Calculated properties

compound; space group; method; remark; energy of mixing from Ga2O3 and Al2O3 in the C2/m structure [meV/atom]
ordered Al₁.₅Ga₀.₅O₃; Cm, No. 8; MACE-MPA-0 (machine-learned potential); -; 15.10
monoclinic AlGaO₃; -; PBE; doubtful: it includes the strain energy of another functional's geometry; -5.996
ordered Al₀.₅Ga₁.₅O₃; Cm, No. 8; MACE-MPA-0 (machine-learned potential); -; 1.060